DFT results

Calculations on ordered Mg2Ta0.5Nb0.5N3 in C2 with PBEsol (remark: doubtful: the cell and its end members may not have kept one structure) yield a formation energy referenced to the C2/m phases of Mg2TaN3 and Mg2NbN3 of 0.252 meV atom⁻¹.